Mg-Y-Ag compound Mg6YAg4 (No. 187), point defect In_Mg (13-fold site), 1 out of 18 / r²SCAN / ΔE_sub -0.09 eV
Sn4Ge2STe5 (P3m1), Cl substituting for Te (site 5 of 5), 1 in 20 / PET-OMAD-S (machine-learned potential) / ΔE_sub -0.60 eV
beryllium diphosphide (No. 15), point defect Au_P (site 4 of 5), 1 out of 32 / r2SCAN+D4+SOC / ΔE_sub 1.56 eV
potassium zirconium tantalum oxide K2ZrTaO6 (No. 225), point defect Hf_Zr, 1 out of 4 / HSE / ΔE_sub -0.17 eV
Cd3Zn3S5Se (No. 1), point defect Al_Zn (site 1 of 3), 1 out of 6 / PET-OMat-S (machine-learned potential) / ΔE_sub 0.21 eV
lithium copper gallium selenide LiCuGa2Se4 (No. 121), point defect Zn_Ga, 1 out of 10 / r²SCAN / ΔE_sub 0.47 eV
4Hb-tantalum(IV) sulfide, point defect Li_Ta (site 2 of 2), 1 out of 12 / HSE06+D3(BJ) / ΔE_sub 2.97 eV
wurtzite AlN (P63mc), Cr substituting for Al, 1 in 36 / GGA-PBEsol / ΔE_sub 3.73 eV
AgIn5S4Se4 (P-42m), Zr substituting for In (next to 2 S and 2 Se), 1 in 10 / MACE-MPA-0+D3(BJ) (machine-learned potential) / ΔE_sub -1.50 eV
orthorhombic copper metagermanate, point defect Co_Cu, 1 out of 6 / rVV10 (remark: not the ground state) / ΔE_sub -0.33 eV
magnesium tin zinc oxide Mg2SnZnO4 (No. 6), point defect Bi_Sn, 1 out of 4 / r²SCAN / ΔE_sub 1.55 eV
Y3SnTe2 (C2/c), I substituting for Te (site 2 of 2), 1 in 12 / HSE / ΔE_sub 1.44 eV